Within HSE06, Sr$_{2}$OTe (P4/nmm) (at 8 GPa) is found to have a photon energy at which the absorption coefficient reaches 10 μm⁻¹ of 3.874 eV, a reflectivity R(λ = 589 nm) of 15.85 %, a RI at 589 nm of 2.323, a k (589 nm) of 0.000, a RI at 193 nm of 2.363 and a k (193 nm) of 1.135. Within SCAN0, AgCuZnSiSe$_{4}$ (I-4) is found to have a photon energy at which the absorption coefficient reaches 10 μm⁻¹ of 3.301 eV, a reflectivity R(λ = 589 nm) of 21.54 %, a RI at 589 nm of 2.732, a k (589 nm) of 0.007, a RI at 193 nm of 2.586 and a k (193 nm) of 1.679.